Computed values

compound	symmetry	method	result
SrVF6	R-3	r2SCAN+rVV10	density 4.30 g/cm³; decomposition energy (negative if stable) -56 meV atom⁻¹; atomisation energy per atom 5.16 eV per atom
Rb2PdS6	No. 12	HSE06	theoretical minimum direct band gap 2.03 eV
NaAg5I6	No. 156	HSE06+D3	theoretical bandgap 2.73 eV
K2Cd2MnS4	No. 15	r2SCAN	theoretical minimum direct band gap 2.15 eV